| crystal | symmetry | case | method | result |
|---|---|---|---|---|
| TlIn4I5 (100) | Immm, orthorhombic | 4.8 Å film | HSE06 | average nearest-neighbor distance 3.247 angstrom; z_max − z_min of the slab's atomic positions 2.434 angstrom; separation of the closest pair of atoms 3.221 angstrom |
| PdAg5 (010) | Cmmm, orthorhombic | 12.0 Å film | r2SCAN | average nearest-neighbor distance 2.834 angstrom; z_max − z_min of the slab's atomic positions 10.02 angstrom; separation of the closest pair of atoms 2.820 angstrom |
| NaScGe2O6 (001) | C2/c, monoclinic | 10.7 Å film | HSE06 | average nearest-neighbor distance 1.794 angstrom; z_max − z_min of the slab's atomic positions 10.40 angstrom; separation of the closest pair of atoms 1.667 angstrom |
| Sr2Pd | - | (001) film, about 10 Å thick, with La for the outermost Sr | PBEsol | average nearest-neighbor distance 3.020 angstrom; distance between the outermost atomic planes 9.098 angstrom; distance from a substituted site to the nearest host atom in the film 2.945 angstrom |
| Ta2W2C3Si | C2/m | (010) surface, 4.6 Å film | PBEsol | average nearest-neighbor distance 2.154 angstrom; z_max − z_min of the slab's atomic positions 3.828 angstrom; separation of the closest pair of atoms 2.077 angstrom |
| Sc2AsS | R-3m | (11-20) surface, 3.7 Å film | r2SCAN | average nearest-neighbor distance 2.490 angstrom; z_max − z_min of the slab's atomic positions 2.477 angstrom; separation of the closest pair of atoms 2.462 angstrom |
| SrB2C2 | - | slab cut parallel to the (100) plane, about 8 Å thick ({110} on the underlying tetragonal axes), with P for the outermost B | PBEsol | average nearest-neighbor distance 1.776 angstrom; distance between the outermost atomic planes 7.353 angstrom; distance from a substituted site to the nearest host atom in the film 1.696 angstrom |
| double perovskite MgNd2TiO6 (010) | - | 8.4 Å film | PBEsol | average nearest-neighbor distance 2.004 angstrom; z_max − z_min of the slab's atomic positions 7.370 angstrom; separation of the closest pair of atoms 1.829 angstrom |
| Sc3NiGa3Ge2 (10-10) | P-62m, hexagonal | 17.2 Å film | r2SCAN | average nearest-neighbor distance 2.575 angstrom; z_max − z_min of the slab's atomic positions 15.77 angstrom; separation of the closest pair of atoms 2.441 angstrom |
| Co2PtPd (100) | P4/nmm, tetragonal | 4.0 Å film | PBEsol | average nearest-neighbor distance 2.414 angstrom; z_max − z_min of the slab's atomic positions 3.476 angstrom; separation of the closest pair of atoms 2.052 angstrom |
| TiAuAl (11-20) | P-6m2, hexagonal | 4.3 Å film | r2SCAN | average nearest-neighbor distance 2.691 angstrom; z_max − z_min of the slab's atomic positions 2.632 angstrom; separation of the closest pair of atoms 2.645 angstrom |
| AgAu3Sn (001) | C2/c, monoclinic | 9.7 Å film | PBEsol | average nearest-neighbor distance 2.858 angstrom; z_max − z_min of the slab's atomic positions 7.409 angstrom; separation of the closest pair of atoms 2.836 angstrom |
| BaAu2InSn | - | slab cut parallel to the (100) plane, about 9 Å thick, with Ag for the outermost Au | PBEsol | average nearest-neighbor distance 2.929 angstrom; distance between the outermost atomic planes 7.207 angstrom; distance from a substituted site to the nearest host atom in the film 2.756 angstrom |
| Mg3Ga (111) | Pm-3m, cubic | 12.5 Å film | r2SCAN | average nearest-neighbor distance 3.011 angstrom; z_max − z_min of the slab's atomic positions 10.11 angstrom; separation of the closest pair of atoms 2.980 angstrom |
| V2RhC | R3m | (11-20) surface, 7.1 Å film | r2SCAN | average nearest-neighbor distance 2.095 angstrom; z_max − z_min of the slab's atomic positions 5.872 angstrom; separation of the closest pair of atoms 1.942 angstrom |
| Y2Zn6Ge3 (10-10) | P-62m, hexagonal | 12.9 Å film | r2SCAN | average nearest-neighbor distance 2.589 angstrom; z_max − z_min of the slab's atomic positions 11.63 angstrom; separation of the closest pair of atoms 2.462 angstrom |